Relaxed structures from a DFT study of O on C's site at the Lomer edge dislocation in C (Fd-3m)

They can include metastable forms and reference structures, such as a clean host or a free molecule. Learned potentials proposed many of the starting structures, and made any amorphous part.

The defect in the dipole's cell (C559O, charge -1, net moment 1 μB), relaxed in r2SCAN:
560
Lattice="12.608 -12.6352 -1.2587 12.6073 12.6352 1.2585 0 0 10.0687" pbc="T T T"
C 12.615 -11.267 0.001
C 13.984 -10.378 0.001
C 11.479 -10.325 0.005
C 12.91 -7.663 0
C 15.445 -7.689 0
C 7.975 -7.569 0
C 10.436 -7.63 0
C 11.686 -6.757 0
C 14.189 -6.769 0
C 16.748 -6.788 0.001
C 6.722 -6.736 0
C 9.222 -6.741 0
C 5.482 -4.232 0
C 7.962 -4.232 0
C 10.395 -4.132 0
C 12.861 -4.068 0
C 15.408 -4.028 -0.002
C 18.009 -4.006 0
C 20.656 -4.018 0.007
C 6.722 -3.434 0
C 4.312 -3.305 0
C 9.132 -3.305 0
C 11.552 -3.189 0
C 14.052 -3.142 -0.001
C 16.637 -3.076 -0.009
C 19.342 -3.131 -0.022
C 22.025 -3.082 -0.004
C 5.923 -0.849 0
C 7.52 -0.849 0
C 0.993 -0.468 0
C 3.5 -0.545 0
C 9.943 -0.545 0
C 12.45 -0.467 0
C 14.975 -0.409 0.003
C 23.686 -0.411 0.003
C 17.547 -0.29 -0.024
C 21.12 -0.279 -0.009
C 19.332 -2.081 1.195
C 17.753 -1.18 1.229
C 20.906 -1.184 1.233
C 12.471 -12.157 1.259
C 14.068 -9.483 1.259
C 11.566 -9.436 1.26
C 12.87 -8.559 1.26
C 15.412 -8.601 1.259
C 10.4 -8.5 1.259
C 6.722 -5.901 1.258
C 9.222 -5.894 1.258
C 11.685 -5.874 1.258
C 14.189 -5.86 1.258
C 16.748 -5.859 1.261
C 19.331 -5.86 1.26
C 5.469 -5.067 1.258
C 7.974 -5.067 1.258
C 10.433 -5.002 1.258
C 12.905 -4.965 1.258
C 15.442 -4.943 1.257
C 18.026 -4.921 1.259
C 6.722 -2.626 1.258
C 4.378 -2.438 1.258
C 9.066 -2.438 1.258
C 11.463 -2.296 1.258
C 13.971 -2.249 1.258
C 16.577 -2.181 1.251
C 22.086 -2.183 1.253
C 5.637 -1.676 1.258
C 7.807 -1.676 1.258
C 3.317 -1.433 1.259
C 10.126 -1.433 1.258
C 12.597 -1.356 1.258
C 15.127 -1.3 1.257
C 23.532 -1.303 1.258
C 5.169 1.188 1.258
C 8.274 1.188 1.258
C 2.537 1.312 1.259
C 10.905 1.312 1.259
C 13.435 1.369 1.26
C 15.894 1.455 1.264
C 22.759 1.453 1.264
C 18.238 1.67 1.251
C 20.416 1.671 1.252
C 6.721 2.071 1.259
C 3.976 2.184 1.259
C 9.466 2.183 1.259
C 12.066 2.257 1.259
C 14.569 2.313 1.265
C 16.976 2.441 1.258
C 21.679 2.44 1.258
C 19.327 2.62 1.255
C 5.426 4.899 1.259
C 8.018 4.897 1.259
C 10.606 4.944 1.259
C 13.141 4.972 1.259
C 15.615 5.005 1.258
C 18.076 5.066 1.258
C 6.722 5.835 1.259
C 9.304 5.844 1.26
C 11.862 5.865 1.259
C 14.365 5.878 1.258
C 16.828 5.894 1.258
C 15.656 8.503 1.258
C 10.646 8.604 1.257
C 13.191 8.566 1.259
C 14.5 9.446 1.258
C 12 9.491 1.258
C 12.611 -11.27 2.517
C 13.982 -10.378 2.517
C 11.474 -10.331 2.517
C 12.911 -7.662 2.517
C 15.446 -7.688 2.518
C 7.974 -7.57 2.517
C 10.436 -7.63 2.517
C 11.686 -6.757 2.517
C 14.19 -6.768 2.517
C 16.75 -6.784 2.518
C 6.721 -6.736 2.517
C 9.222 -6.741 2.517
C 5.481 -4.232 2.517
C 7.962 -4.231 2.517
C 10.397 -4.132 2.517
C 12.864 -4.068 2.517
C 15.411 -4.03 2.515
C 18.016 -3.973 2.511
C 20.646 -3.976 2.512
C 6.722 -3.434 2.517
C 4.311 -3.305 2.517
C 9.133 -3.304 2.517
C 11.555 -3.189 2.517
C 14.06 -3.145 2.516
C 16.646 -3.084 2.513
C 22.014 -3.087 2.514
C 19.332 -3.002 2.495
C 5.922 -0.849 2.517
C 7.521 -0.849 2.517
C 0.985 -0.47 2.517
C 3.497 -0.545 2.517
C 9.946 -0.546 2.517
C 12.458 -0.47 2.517
C 14.991 -0.42 2.516
C 23.667 -0.421 2.517
C 17.603 -0.314 2.508
C 21.053 -0.315 2.509
C 5 0.311 2.517
C 8.443 0.311 2.517
C 2.395 0.427 2.517
C 11.048 0.427 2.517
C 13.579 0.479 2.517
C 16.088 0.557 2.516
C 22.568 0.554 2.517
C 18.525 0.845 2.512
C 20.129 0.844 2.512
C 6.721 2.996 2.518
C 4.042 3.088 2.517
C 9.401 3.087 2.518
C 11.983 3.152 2.518
C 14.483 3.2 2.519
C 16.914 3.305 2.517
C 21.742 3.305 2.517
C 19.328 3.429 2.516
C 5.408 3.968 2.518
C 8.035 3.967 2.518
C 10.639 4.033 2.518
C 13.18 4.077 2.519
C 15.649 4.135 2.518
C 18.088 4.23 2.517
C 20.569 4.229 2.517
C 16.829 6.741 2.517
C 9.305 6.772 2.521
C 11.863 6.774 2.517
C 14.366 6.761 2.517
C 15.618 7.633 2.517
C 8.031 7.708 2.521
C 10.61 7.689 2.517
C 13.146 7.669 2.517
C 14.588 10.339 2.517
C 12.081 10.385 2.517
C 13.454 11.278 2.517
C 12.471 -12.157 3.775
C 14.068 -9.483 3.775
C 11.566 -9.436 3.773
C 12.87 -8.559 3.774
C 15.412 -8.601 3.775
C 10.4 -8.501 3.775
C 6.722 -5.901 3.775
C 9.222 -5.894 3.775
C 11.686 -5.874 3.775
C 14.19 -5.86 3.775
C 16.752 -5.852 3.775
C 19.33 -5.849 3.775
C 5.469 -5.067 3.775
C 7.974 -5.067 3.775
C 10.434 -5.002 3.775
C 12.907 -4.965 3.775
C 15.444 -4.942 3.775
C 18.035 -4.903 3.775
C 6.722 -2.625 3.775
C 4.377 -2.438 3.775
C 9.067 -2.438 3.775
C 11.465 -2.296 3.775
C 13.976 -2.251 3.775
C 16.581 -2.183 3.775
C 22.078 -2.184 3.775
C 19.331 -2.072 3.775
C 5.636 -1.676 3.775
C 7.807 -1.676 3.775
C 3.316 -1.433 3.775
C 10.127 -1.433 3.775
C 12.6 -1.357 3.775
C 15.135 -1.304 3.775
C 23.524 -1.306 3.775
C 17.77 -1.186 3.775
C 20.886 -1.19 3.775
C 5.168 1.188 3.776
C 8.275 1.188 3.776
C 2.536 1.311 3.775
C 10.907 1.311 3.775
C 13.44 1.365 3.775
C 15.913 1.439 3.775
C 22.743 1.438 3.775
C 18.24 1.671 3.775
C 20.415 1.67 3.775
C 6.721 2.072 3.776
C 3.975 2.184 3.776
C 9.467 2.183 3.776
C 12.068 2.257 3.775
C 14.575 2.306 3.775
C 16.98 2.439 3.775
C 21.676 2.437 3.775
C 19.328 2.62 3.775
C 5.426 4.902 3.776
C 8.017 4.901 3.777
C 10.606 4.945 3.777
C 13.139 4.973 3.775
C 15.615 5.005 3.775
C 18.076 5.066 3.775
C 6.722 5.842 3.776
C 9.303 5.848 3.777
C 11.861 5.867 3.776
C 14.365 5.879 3.775
C 16.828 5.894 3.775
C 15.654 8.503 3.775
C 10.642 8.603 3.775
C 13.188 8.566 3.775
C 14.496 9.446 3.775
C 11.991 9.489 3.775
C 12.615 -11.267 5.032
C 13.984 -10.378 5.033
C 11.479 -10.325 5.028
C 12.91 -7.663 5.033
C 15.445 -7.688 5.033
C 7.975 -7.569 5.034
C 10.436 -7.63 5.033
C 11.686 -6.757 5.033
C 14.19 -6.768 5.033
C 16.75 -6.784 5.032
C 6.721 -6.736 5.034
C 9.222 -6.741 5.033
C 5.481 -4.232 5.034
C 7.962 -4.232 5.034
C 10.397 -4.132 5.034
C 12.864 -4.068 5.034
C 15.411 -4.03 5.035
C 18.016 -3.973 5.039
C 20.646 -3.976 5.038
C 6.722 -3.434 5.034
C 4.311 -3.305 5.034
C 9.133 -3.305 5.034
C 11.555 -3.189 5.034
C 14.06 -3.145 5.034
C 16.646 -3.084 5.038
C 22.014 -3.087 5.036
C 5.922 -0.849 5.034
C 7.521 -0.849 5.034
C 0.985 -0.47 5.034
C 3.497 -0.545 5.034
C 9.946 -0.546 5.034
C 12.458 -0.47 5.034
C 14.991 -0.42 5.034
C 23.667 -0.421 5.033
C 17.603 -0.314 5.043
C 21.053 -0.315 5.041
C 5 0.311 5.034
C 8.443 0.311 5.034
C 2.395 0.427 5.034
C 11.048 0.427 5.034
C 13.579 0.479 5.033
C 16.088 0.557 5.034
C 22.568 0.554 5.034
C 18.525 0.845 5.038
C 20.129 0.844 5.038
C 6.721 2.996 5.034
C 4.042 3.089 5.034
C 9.401 3.088 5.034
C 11.983 3.152 5.033
C 14.483 3.2 5.031
C 16.914 3.305 5.034
C 21.742 3.305 5.034
C 19.328 3.429 5.035
C 5.408 3.969 5.034
C 8.034 3.968 5.034
C 10.64 4.032 5.034
C 13.18 4.077 5.032
C 15.649 4.135 5.033
C 18.088 4.23 5.034
C 20.569 4.229 5.034
C 16.829 6.741 5.034
C 9.301 6.781 5.034
C 11.862 6.774 5.034
C 14.365 6.761 5.034
C 15.617 7.633 5.034
C 8.018 7.73 5.034
C 10.608 7.691 5.034
C 13.145 7.67 5.034
C 14.586 10.339 5.034
C 12.076 10.384 5.034
C 13.45 11.277 5.034
C 19.332 -3.002 5.055
C 12.479 -12.155 6.291
C 14.068 -9.483 6.292
C 11.566 -9.436 6.291
C 12.87 -8.559 6.292
C 15.412 -8.601 6.292
C 10.401 -8.5 6.292
C 6.722 -5.901 6.292
C 9.222 -5.894 6.292
C 11.685 -5.874 6.292
C 14.189 -5.86 6.292
C 16.748 -5.859 6.29
C 19.331 -5.86 6.29
C 5.469 -5.067 6.292
C 7.974 -5.067 6.292
C 10.433 -5.002 6.292
C 12.905 -4.965 6.292
C 15.442 -4.943 6.293
C 18.026 -4.921 6.291
C 6.722 -2.626 6.292
C 4.378 -2.438 6.292
C 9.066 -2.438 6.292
C 11.463 -2.296 6.292
C 13.971 -2.249 6.292
C 16.577 -2.181 6.3
C 22.086 -2.183 6.297
C 5.637 -1.676 6.292
C 7.806 -1.676 6.292
C 3.317 -1.433 6.292
C 10.126 -1.433 6.292
C 12.597 -1.356 6.292
C 15.127 -1.3 6.294
C 23.532 -1.303 6.293
C 17.753 -1.18 6.321
C 20.906 -1.185 6.317
C 5.169 1.188 6.292
C 8.274 1.188 6.292
C 2.537 1.312 6.292
C 10.905 1.312 6.292
C 13.435 1.368 6.291
C 15.894 1.455 6.287
C 22.759 1.452 6.286
C 18.238 1.67 6.299
C 20.416 1.671 6.298
C 6.721 2.072 6.292
C 3.976 2.184 6.292
C 9.466 2.183 6.292
C 12.067 2.257 6.292
C 14.569 2.313 6.285
C 16.976 2.441 6.292
C 21.679 2.44 6.292
C 19.327 2.62 6.295
C 5.426 4.902 6.291
C 8.017 4.901 6.291
C 10.606 4.945 6.291
C 13.14 4.972 6.292
C 15.615 5.005 6.292
C 18.076 5.066 6.292
C 6.722 5.842 6.291
C 9.303 5.848 6.29
C 11.862 5.866 6.292
C 14.365 5.878 6.292
C 16.828 5.894 6.292
C 15.654 8.503 6.292
C 10.642 8.603 6.293
C 13.188 8.566 6.292
C 14.496 9.446 6.292
C 11.991 9.489 6.293
C 19.332 -2.081 6.356
C 20.656 -4.018 7.543
C 14.975 -0.409 7.548
C 23.686 -0.411 7.547
C 13.572 0.48 7.55
C 16.06 0.586 7.529
C 22.595 0.58 7.532
C 14.484 3.2 7.55
C 10.639 4.033 7.55
C 9.305 6.771 7.547
C 8.031 7.708 7.546
C 12.615 -11.268 7.551
C 13.984 -10.378 7.551
C 11.479 -10.326 7.551
C 12.91 -7.663 7.551
C 15.445 -7.69 7.55
C 7.975 -7.569 7.551
C 10.436 -7.63 7.551
C 11.686 -6.757 7.551
C 14.189 -6.769 7.551
C 16.748 -6.788 7.55
C 6.722 -6.736 7.551
C 9.222 -6.741 7.551
C 5.482 -4.232 7.551
C 7.962 -4.232 7.551
C 10.395 -4.132 7.551
C 12.861 -4.068 7.55
C 15.408 -4.028 7.553
C 18.009 -4.007 7.551
C 6.722 -3.434 7.551
C 4.312 -3.305 7.551
C 9.132 -3.305 7.551
C 11.552 -3.189 7.551
C 14.052 -3.142 7.552
C 16.637 -3.076 7.559
C 19.342 -3.131 7.573
C 22.025 -3.082 7.555
C 5.923 -0.849 7.551
C 7.52 -0.849 7.551
C 0.993 -0.468 7.55
C 3.5 -0.545 7.551
C 9.943 -0.545 7.551
C 12.45 -0.467 7.551
C 17.547 -0.29 7.574
C 21.12 -0.279 7.559
C 5.001 0.311 7.551
C 8.442 0.311 7.551
C 2.398 0.427 7.551
C 11.044 0.427 7.55
C 18.516 0.84 7.559
C 20.138 0.842 7.559
C 6.721 2.995 7.55
C 4.042 3.088 7.55
C 9.4 3.087 7.55
C 11.983 3.152 7.55
C 16.913 3.307 7.551
C 21.744 3.307 7.551
C 19.328 3.432 7.551
C 5.408 3.968 7.55
C 8.035 3.967 7.55
C 13.181 4.076 7.55
C 15.649 4.136 7.551
C 18.087 4.231 7.551
C 20.57 4.231 7.55
C 16.829 6.741 7.551
C 11.863 6.773 7.551
C 14.366 6.761 7.551
C 15.618 7.633 7.551
C 10.611 7.689 7.551
C 13.146 7.669 7.551
C 14.588 10.339 7.55
C 12.081 10.385 7.551
C 13.454 11.278 7.55
C 12.479 -12.155 8.811
C 14.068 -9.483 8.81
C 11.566 -9.436 8.811
C 12.87 -8.559 8.81
C 15.412 -8.602 8.81
C 10.401 -8.5 8.81
C 6.722 -5.901 8.81
C 9.222 -5.894 8.81
C 11.685 -5.874 8.81
C 14.188 -5.86 8.81
C 16.747 -5.864 8.81
C 19.331 -5.87 8.81
C 5.469 -5.067 8.81
C 7.974 -5.067 8.81
C 10.433 -5.002 8.81
C 12.905 -4.965 8.81
C 15.441 -4.943 8.81
C 18.023 -4.934 8.81
C 6.722 -2.626 8.81
C 4.38 -2.439 8.81
C 9.064 -2.438 8.81
O 19.395 -2.445 8.809
C 11.454 -2.295 8.81
C 13.944 -2.242 8.81
C 22.147 -2.154 8.809
C 16.522 -2.14 8.81
C 5.637 -1.676 8.81
C 7.806 -1.676 8.81
C 3.321 -1.433 8.81
C 10.122 -1.433 8.81
C 12.584 -1.356 8.81
C 15.089 -1.305 8.81
C 23.574 -1.305 8.809
C 17.507 -1.048 8.81
C 21.19 -1.034 8.81
C 5.169 1.188 8.809
C 8.274 1.188 8.809
C 2.538 1.312 8.81
C 10.904 1.312 8.809
C 13.435 1.368 8.81
C 15.899 1.453 8.81
C 22.757 1.452 8.809
C 18.24 1.674 8.81
C 20.417 1.676 8.81
C 6.721 2.071 8.809
C 3.976 2.184 8.809
C 9.466 2.183 8.809
C 12.066 2.258 8.809
C 14.571 2.31 8.81
C 16.977 2.441 8.81
C 21.68 2.442 8.81
C 19.328 2.624 8.81
C 5.426 4.898 8.809
C 8.018 4.897 8.809
C 10.607 4.944 8.809
C 13.141 4.972 8.809
C 15.614 5.005 8.81
C 18.075 5.066 8.809
C 6.722 5.835 8.809
C 9.304 5.844 8.808
C 11.862 5.865 8.809
C 14.365 5.878 8.809
C 16.828 5.894 8.809
C 15.656 8.503 8.809
C 10.646 8.604 8.811
C 13.191 8.566 8.809
C 14.5 9.446 8.809
C 12 9.49 8.81
C 5.001 0.311 10.068
C 8.442 0.311 10.068
C 2.398 0.427 10.069
C 11.044 0.427 10.069
C 13.572 0.481 10.069
C 16.06 0.586 10.091
C 22.595 0.58 10.087
C 18.516 0.84 10.06
C 20.138 0.842 10.06
C 6.721 2.995 10.068
C 4.042 3.088 10.068
C 9.4 3.087 10.068
C 11.982 3.152 10.068
C 14.484 3.2 10.07
C 16.913 3.307 10.068
C 21.744 3.307 10.068
C 19.328 3.432 10.068
C 5.408 3.967 10.068
C 8.035 3.966 10.068
C 10.639 4.032 10.068
C 13.181 4.076 10.069
C 15.649 4.136 10.068
C 18.087 4.231 10.069
C 20.57 4.231 10.068
C 16.829 6.741 10.068
C 9.306 6.768 10.068
C 11.864 6.773 10.068
C 14.366 6.761 10.068
C 15.618 7.633 10.068
C 8.032 7.696 10.068
C 10.611 7.689 10.068
C 13.147 7.669 10.068
C 14.596 10.34 10.068
C 12.108 10.389 10.068
C 13.466 11.278 10.068
